{"formula": "SiF₂(CH₃)₂* dissociation into SiF₂CH₃* and CH₃* on Mo(110)", "xc": "r2SCAN+rVV10//rev-vdW-DF2", "remark": "not checked against measurements", "reaction energy for separately adsorbed reactants and products [eV]": -1.16}
{"formula": "surface reaction hfac(ads) + CH₃CH₂OH(ads) → Hhfac(ads) + CH₃CH₂O(ads) on Rh(111)", "case": "Hhfac: hexafluoroacetylacetone (enol), hfac: hexafluoroacetylacetonate", "xc": "harmonic transition-state theory on optB88-vdW//rev-vdW-DF2", "remark": "the same calculation in rev-vdW-DF2 missed its lab check on barriers", "log10(k_rev/s⁻¹) at 300 °C, per site at unit coverages": 10.7}